Computed values

compound, space group, system, method, remark, result
pristine Co(0001), -, "C atom (bonded to O and Ru, and to 2 Co of the surface) of intact adsorbed tricarbonyl(1,3-cyclohexadiene)ruthenium, coverage 1.19 × 10¹⁴ cm⁻²", r2SCAN ΔSCF on r2SCAN+rVV10 geometries, not checked against measurements, "core-level C 1s binding-energy shift (relative to C bonded to O and Ru in gaseous Ru(chd)(CO)3, after adding the adsorbate-free surface's work function) -2.61 eV; initial-state part of the C 1s shift (relative to C bonded to O and Ru in gaseous Ru(chd)(CO)3, after adding the adsorbate-free surface's work function) 0.66 eV; final-state (screening) part of the C 1s shift (relative to C bonded to O and Ru in gaseous Ru(chd)(CO)3, after adding the adsorbate-free surface's work function) -3.27 eV"
an extra Ga atom in amorphous Ti37Al27C36, -, "relaxed from the largest voids, mean over sites", PBEsol on r2SCAN geometries, "not checked against measurements; a learned potential made the glass; an estimate, as the glass settled further at some sites", incorporation energy with respect to bulk Ga 0.30 eV
reaction HI* → H* + I* on Rh(111) precovered with 1.9 acac per nm², -, "1.57 nm² cell, acac: acetylacetonate", optB88-vdW//rev-vdW-DF2, the same calculation in rev-vdW-DF2 missed its lab check on clean surfaces' barriers; any barrier to entering the layer is left out; the saddle is mainly another motion than the bond's breaking, TS energy vs. gas-phase reactant -0.65 eV
"loss of one H atom from adsorbed CHCHCHC to the Pt(111) surface, leaving CCHCHC* and H*", -, -, harmonic transition-state theory on optB88-vdW//rev-vdW-DF2, the same calculation in rev-vdW-DF2 missed its lab check on barriers, "log10(k_1/s⁻¹), forward step, T = 200 °C 6.5; log10(k_1/s⁻¹), forward step, T = 300 °C 7.6; log10(k_1/s⁻¹), forward step, T = 400 °C 8.4; log10 of the backward rate constant in site⁻¹ s⁻¹ at 300 °C and unit coverages 7.1"
4H-carborundum, -, "substitutional Fe impurity at the Si site, hexagonal Si site, spin moment 4 μB in charge state 0 and 5 μB in charge state -1", HSE06, such values missed their lab check, "spectral width of the emission at T = 0 K (e⁻ capture, initial q = 0) 0.37 eV; 0 K emission peak width (FWHM) for capture of a VBM hole by the -1 charge state 0.35 eV"
the sublimation 1/2 Zr2(C6H15NSi)2(NMe2)4(s) → ZrC10H27N3Si(g) (C6H15NSi has SMILES CC[Si]([N-2])(CC)CC), -, "molecular crystal, space group P21/c, 2 formula units per primitive cell, hypothetical packing copied from the Ti analogue", rev-vdW-DF2, this method missed its lab check on differences between like compounds; this functional's sublimation energies depend on the pseudopotentials, energy of sublimation in the static-lattice approximation 308.7 kJ mol⁻¹; heat of sublimation at 298 K 306.4 kJ mol⁻¹
(0001)-oriented wurtzite-type Al0.86Sc0.14N between W-terminated WN(0001) electrodes at zero bias, -, "film 8 cation planes thick, ordered alloy with zigzag chains of the rarer cation, NiAs-type WN electrodes strained to fit it, ideal sharp interfaces, uniformly polarized single domain, first plane at the interface the polarization points away from", r2SCAN+rVV10, not checked against measurements, DOS(E_F) of cation plane 7 0.0089 per eV per cation; DOS(E_F) of cation plane 8 0.036 per eV per cation
amorphous ternary oxide containing indium and gallium in a mole ratio of 2 to 1, -, "O atom (bonded to 1 In and 2 Ga; 2.50 Å from the defect) at interstitial H (charge -1; as H on metal; nearest metals Ga at 1.7 Å, In at 2.2 Å, In at 2.8 Å, Ga at 2.9 Å and Ga at 3.1 Å)", r²SCAN, "not checked against measurements; a learned potential made the glass; the structure isn't a minimum in HSE06; usually not the lowest form at this charge; without the cell's charged background, about 0.2 eV higher per unit of positive charge; with the core hole its sign may differ", "O 1s binding energy shift in the initial-state approximation, relative to the O mean in the pristine film 0.05 eV; initial-state O 1s core-level binding energy shift relative to the same atom in the defect-free structure -0.09 eV"
non-crystalline In–Ga–Zn oxide with [In]:[Ga]:[Zn] = 1:3:6, -, "O atom (bonded to 1 In and 3 Zn; 2.85 Å from the defect) at an O vacancy with one H 3.7 Å away (charge -1; as H on metal; the missing O was bonded to 1 Ga and 3 Zn; the metals nearest to the vacant site are Ga at 1.3 Å, Ga at 1.7 Å, Zn at 2.3 Å, Zn at 3.3 Å and Zn at 3.4 Å)", r²SCAN, "such values missed their lab check; a learned potential made the glass; metals trap two of the electrons, and in HSE06 such forms are almost never as stable as charge +1", NQCC C_Q for ¹⁷O -2.27 MHz; quadrupolar asymmetry parameter η_Q 0.79
α-cristobalite SiO2(101) surface with 4.9 single silanol groups per nm², -, "band of the O-H stretch of OH bonded to Hf and Si (one mode per cell) at the reacting site after the step O-H* + Hf(OiPr)4 → O-Hf(OiPr)3* + iPrOH, 1.6 nm² supercell", PBEsol, another conformer than in r2SCAN+rVV10; the product may have lower forms, avg. bond length (stretching bonds) 0.986 Å
"Ge(100)-(2×1), with one OH and one H on each dimer, and every OH on the same side of the row", -, "etch step (*Ge)2(*GeH)Ge(OH) + H2O(g) → (*Ge)2Ge(OH)2 + *GeH2 (H2O breaking the Ge-Ge dimer bond), at the Ge that starts bonded to O at 1.80, Ge at 2.44, Ge at 2.45 and Ge at 2.51 Å, whose 2.51 Å bond breaks, 1.28 nm² cell", HSE06-D3(BJ)//r2SCAN+rVV10 with a ωB97M-V cluster correction, r2SCAN+rVV10 missed its lab check on barriers, energy barrier from the adsorbed reactants to the transition state 1.32 eV; E_TS (relative to separated reactants) 0.70 eV; reverse barrier 0.91 eV
galena (PbS), Fm-3m, "Co on Pb's site, with the pure elements as reservoirs", rev-vdW-DF2 with HSE06 band edges, not checked against measurements, "formation energy (E_F = E_g/2) 1.99 eV; energetically most favorable charge state, Fermi level halfway between VBM and CBM 0.00 e"
HfSiO4, I41/amd, "vanadium (V, which isn't a vacancy) on Hf's site, net spin 2 μB at charge -1 and 3 μB at charge -2", HSE06, -, mass-weighted displacement ΔQ between charge states -1 and -2 2.44 amu^½ Å; largest atomic displacement between the -1 and -2 charge states 0.28 Å
short-circuited capacitor of tetragonal P4mm PbTiO3(001) with Co-terminated CoAl(001) electrodes, -, "16 cation planes thick, ending in TiO2 below and PbO above, CsCl-type CoAl strained to fit the film, abrupt single-domain model, polarized away from the top interface, planes counted from the interface that the polarization points away from", r2SCAN+rVV10, not checked against measurements, DOS(E_F) of cation plane 1 0.094 per eV per cation; DOS(E_F) of cation plane 2 0.050 per eV per cation; DOS(E_F) of cation plane 3 0.0042 per eV per cation; DOS(E_F) of cation plane 4 0.0019 per eV per cation; DOS(E_F) of cation plane 5 0.00019 per eV per cation; DOS(E_F) of cation plane 6 0.00015 per eV per cation
non-crystalline In–Ga–Zn oxide with [In]:[Ga]:[Zn] = 2:1:1, -, "Ga atom (bonded to 4 O; to 5 O without the defect; 2.27 Å from the defect) at an O vacancy (charge +2; the missing O was bonded to 1 In, 2 Ga and 1 Zn; nearest metals Ga at 2.1 Å, Ga at 2.3 Å, In at 2.7 Å, Ga at 3.0 Å and Zn at 3.0 Å)", r²SCAN, "not checked against measurements; a learned potential made the glass; includes a lasting rearrangement of the glass; without the cell's charged background, about 0.2 eV higher per unit of positive charge; with the core hole its sign may differ", "Ga 1s binding energy shift in the initial-state approximation, relative to the Ga mean in the pristine film 0.34 eV; initial-state Ga 1s core-level binding energy shift relative to the same atom in the defect-free structure 0.18 eV"
iridium monosilicide, "Pnma, No. 62", "solute Pd atoms, Δμ_i ≤ 0 and vacancy E_f ≥ 0 as the only bounds on the rich limits, no limits from other compounds", PBEsol on r2SCAN geometries, not checked against measurements, "Q_int (equilibrium, Ir-rich, from the most stable site) 3.28 eV; Q_int (equilibrium, Si-rich, from the most stable site) 4.74 eV"